Simulation summary

Within r2SCAN+rVV10 on rev-vdW-DF2 geometries, an ordered monolayer of the carboxylic acid C19H38O2 (R-COOH → RCOO* + ½ H2, R = octadecyl) on clean copper (111) surface (packing density 5.21 molecules/nm², 2 per supercell) (remark: this kind of calculation missed its lab check; such changes were mostly too negative) is found to have a coating-induced work function change of -1.08 eV.